| Compound | Symmetry | Case | Theory | Result |
|---|---|---|---|---|
| Pt2PdGe | C2/m | - | DFT (r2SCAN) | a 7.790 Å; cell parameter along the b axis 7.916 Å; lattice parameter c 5.467 Å; density 15.52 g/cm³; average nearest-neighbor distance 2.475 Å; average distance between Pd and its 13 nearest neighbours 2.850 Å |
| NaRaIrH6 | F-43m | neutral Ir-on-Na antisite, 36-atom cell | PBEsol+D3(BJ)-ATM | total spin moment per cell 2 μB; maximum local spin moment 1.541 μB |
| RhSn2 | Fm-3m | - | MACE-MPA-0 (machine-learned potential) | lowest q = 0 optical phonon frequency ν_opt (minus sign if imaginary) 125.4 1/cm |
| Ag2GaSnSe4 | I-4 | manganese incorporated on the silver sublattice (Mn_{Ag}) (site 1 of 2), site fraction 1/10 | hybrid DFT (HSE06) | near-Fermi-level density of states (DOS, window half-width ≈ 0.4 eV) 0.167 states/eV per atom; spin polarization near EF 48.86 %; total spin moment per cell 3 μB; maximum local spin moment 4.498 μB |
| Ti6SnSb2 | - | (10-10)-cut slab, ca. 12 Å thick, in the ordered crystal's own setting | SG4 | near-Fermi-level density of states (DOS, window half-width ≈ 0.2 eV) 1.250 states/eV per atom |
| K3AlO3 | C2/m | neutral vacancy on the oxygen sublattice (V_{O}) (3-fold site), 28-atom cell, chemical potentials of the pure elements | DFT (r2SCAN) | E_form 6.4 eV |
| reidite (zirconium silicate) | I41/a | iridium incorporated on the silicon sublattice (Ir_{Si}), x_Ir = 25% | N12 | total spin moment per cell 1 μB; maximum local spin moment 0.597 μB |
| Ti2MoSb | P4/mmm | (110) surface, 9.6 Å film | r2SCAN+SOC | specific surface energy 1.3 J/m² |